compound & case & theory & remark & result \\
\hline
reaction Ru(dmbd)(CO)3* → Ru(dmbd)(CO)2* + CO* on Ru(0001) precovered with 3.8 CO per nm² & 1.59 nm² cell, dmbd: 2,3-dimethylbutadiene & optB88-vdW//rev-vdW-DF2 & the same calculation in rev-vdW-DF2 missed its lab check on clean surfaces' barriers; a ligand is bound by another atom than usual; an adsorbed state may be short-lived & intrinsic activation energy of the surface step, from the adsorbed reactant 0.28 eV \\
the reaction CH3N(CH2)CH3* → CH3N(CH)CH3* + H* on Al-terminated D023-ZrAl3(110) & - & optB88-vdW//rev-vdW-DF2 & the same calculation in rev-vdW-DF2 missed its lab check & intrinsic activation energy of the surface step, from the adsorbed reactant 1.42 eV \\
the reaction CH3CH(CH3)OH* → CH3CH(CH2)OH* + H* on Mo(110) precovered with 1.7 C6H6 per nm² & 1.75 nm² cell & RPBE//rev-vdW-DF2 & the reactant is unbound in this method, so this means little & intrinsic activation energy of the surface step, from the adsorbed reactant 1.20 eV \\
reaction SiH3CH3* → CH3* + SiH3* on Si-terminated tetragonal MoSi2(112) precovered with 3.6 (Cp) per nm² & periodic surface cell of 1.65 square nanometres & rev-vdW-DF2 & this method missed its lab check on clean surfaces' barriers; the barrier may be too high, as the path starts above the reactants' lowest state; the layer rearranges into a higher form than its reference, and a lower one may exist; the search may have missed a lower arrangement of the layer & intrinsic activation energy of the surface step, from the adsorbed reactant 2.55 eV; transition-state energy relative to the gas-phase reactant 2.25 eV \\
the reaction Rh(Cp)* → Rh(cyclo[CCHCHCHCH])* + H* on Rh(100) & - & r2SCAN+rVV10//rev-vdW-DF2 & the same calculation in rev-vdW-DF2 missed its lab check & intrinsic activation energy of the surface step, from the adsorbed reactant 0.69 eV \\
CHCHCHCHCH* dissociation to CHCHCHCHC* + H* at the (111) surface of platinum & - & r2SCAN+rVV10//rev-vdW-DF2 & the same calculation in rev-vdW-DF2 missed its lab check & intrinsic activation energy of the surface step, from the adsorbed reactant 0.42 eV \\
decomposition of surface-bound IrH(PF3)4 to surface-bound Ir(PF3)4 and H on Ir(111) with 5.0 coadsorbed P atoms per nm² & periodic surface cell of 1.61 square nanometres & RPBE//rev-vdW-DF2 & the reactant is unbound in this method, so this means little & intrinsic activation energy of the surface step, from the adsorbed reactant 1.63 eV \\
dissociation of adsorbed Al(CH3)2Cl into Al(CH3)2* and Cl* on Al-terminated NiAl(100) & - & r2SCAN+rVV10//rev-vdW-DF2 & the same calculation in rev-vdW-DF2 missed its lab check; it probably has a faster way to split & intrinsic activation energy of the surface step, from the adsorbed reactant 0.19 eV; transition-state energy relative to the gas-phase reactant -1.96 eV \\